DFT results

We ran rSCAN on half-Heusler NbRuSb and found that its ΔE<sub>f</sub> is -0.53 eV/atom. We ran DFT (r2SCAN) on Ge4S2SeTe [Cm] (remark: doubtful: it relaxed to a cell whose proportions differ from the given one's by over 8%) and found that its static dielectric constant ε<sub>0</sub> is 36.7. We ran DFT (LDA) on rhombohedral Ti<sub>2</sub>NiAl<sub>3</sub> [R-3m, rhombohedral] and found that its ΔE<sub>f</sub> is -0.49 eV/atom. We ran hybrid DFT (HSE06) on Cs2KRbAu4Se4 [Imm2] (+1% uniaxial strain along [100]) and found that its computed min. direct gap is 2.892 eV. We ran DFT-PBEsol on monoclinic InSbTe<sub>3</sub> [P2<sub>1</sub>/m, monoclinic] and found that its shear modulus (VRH average) is 10.17 GPa, its VRH Young's modulus is 26.90 GPa, its ν<sub>VRH</sub> is 0.322, its longitudinal wave velocity of the polycrystalline aggregate is 2.491 km/s, its v<sub>t</sub> (polycrystal) is 1.275 km/s and its Debye temperature derived from elastic moduli is 132.8 K. We ran hybrid DFT (HSE06) on tetragonal TaGa<sub>2</sub>Al<sub>3</sub> [P-4m2, tetragonal] and found that its average DOS within approximately ±0.2 eV of the Fermi level is 0.371 states/eV per atom. When tetragonal HfTiNbN<sub>3</sub> [I4mm, tetragonal] is calculated with DFT (r2SCAN), the V/N is 10.8 A^3/atom. When NaAg3HfS4 [P-43m] is calculated with AM05, the static dielectric constant ε<sub>0</sub> is 7.4.